First-principles data

According to revPBE, trigonal CoAl2 in P-3m1, No. 164 has a DOS within ~0.2 eV of E_F of 0.588 states/eV per atom, an avg. Fermi velocity v_F of 4.746 10⁵ m/s, a spin polarisation in the vicinity of the Fermi level of -13.38 % and a maximum local spin moment of 0.689 μB. At the BLYP level, rhombohedral RuCo2TiSi4 in R-3m, No. 166 shows a DOS within ~0.2 eV of E_F of 0.461 states/eV per atom. At the WC level, delta-titanium hydride shows a DOS within ~0.2 eV of E_F of 0.582 states/eV per atom and an avg. Fermi velocity v_F of 1.906 10⁵ m/s. According to PBE+D3(BJ), hexagonal WReSe4 in P-6m2, No. 187 has a DOS within ~0.2 eV of E_F of 0.546 states/eV per atom, a spin polarisation in the vicinity of the Fermi level of 11.15 % and a maximum local spin moment of 0.334 μB. According to PBE, 1T-PtSSe (remark: doubtful) has a DOS within ~0.2 eV of E_F of 0.145 states/eV per atom. At the LDA+SOC level, tetragonal TiRh shows a DOS within ~0.2 eV of E_F of 1.268 states/eV per atom and an avg. Fermi velocity v_F of 3.479 10⁵ m/s. At the PBE level, B2 W0.5Mo0.5 (+0.75% biaxial strain in the (001) plane) shows a DOS within ~0.2 eV of E_F of 0.526 states/eV per atom, a strain energy of 2.500 meV per atom and a half-trace of the in-plane stress tensor (compression negative) of 3.987 GPa. At the revPBE level, orthorhombic FeNiCdZn in Pmm2, No. 25 shows a DOS within ~0.2 eV of E_F of 0.613 states/eV per atom, an avg. Fermi velocity v_F of 3.466 10⁵ m/s, a spin polarisation in the vicinity of the Fermi level of -49.54 % and a maximum local spin moment of 2.729 μB. At the LDA level, orthorhombic ordered CoGe0.5Si0.5 in Pmn2_1, No. 31 shows a DOS within ~0.2 eV of E_F of 0.723 states/eV per atom and a maximum local spin moment of 0.003 μB. At the PW91 level, rhombohedral Hf2Ta3C5 in R-3m, No. 166 shows a DOS within ~0.2 eV of E_F of 0.255 states/eV per atom. According to PBEsol, cubic CuAl in Pm-3m, No. 221 has a DOS within ~0.2 eV of E_F of 0.322 states/eV per atom, an avg. Fermi velocity v_F of 8.946 10⁵ m/s, an elastic stiffness constant C11 of 114.3 GPa, an elastic stiffness constant C12 of 135.1 GPa and an elastic stiffness constant C44 of 52.54 GPa. At the PBEsol level, trigonal Ti2NbN3 in P-3m1, No. 164 shows a DOS within ~0.2 eV of E_F of 0.469 states/eV per atom.